otherwise H-saturated Si(110), reaction SnCl4(g) → SnCl3* + Cl* (dissociative adsorption) at two bonded surface atoms (bare Si and bare Si), surface supercell of 1.25 nm² | r²SCAN+rVV10 | zero-point correction to the reaction energy (from the separated reactants to the product): 0.05 eV
Cl-passivated Si(001)-(2×1), reaction SiH3(g) + Cl* → SiH3Cl(g) (abstraction by a radical) at a surface Ge atom next to Si, surface supercell of 2.36 nm² | r²SCAN+rVV10 | zero-point correction to the reaction energy (from the separated reactants to the separated products): 0.10 eV